Ba6 Pd2 Zn1 [P-31m] by DFT (r2SCAN) → volume per atom 47.6 Å³ per atom
Sn1 Ta1 Te2 [P-6m2] by r2SCAN+rVV10 → formation energy -0.22 eV per atom
Ga3 Pd1 Sr1 [I4mm] by DFT (r2SCAN) → Sr-4d N(E<sub>F</sub>) per eV per Sr atom 0.39, Pd-4d N(E<sub>F</sub>) per eV per Pd atom 0.21, Ga-4s N(E<sub>F</sub>) per eV per Ga atom 0.056, Ga-4p N(E<sub>F</sub>) per eV per Ga atom 0.34
Ca1 Sn5 Te6 [C2/m] by r2SCAN+rVV10 → tin 5s occupation number per atom 1.9, occupied Sn 5s band center relative to the valence band maximum -6.38 eV, tin 5p occupation number per atom 1.9, tellurium 5s occupation number per atom 1.8, occupied Te 5s band center relative to the valence band maximum -11.53 eV, tellurium 5p occupation number per atom 4.5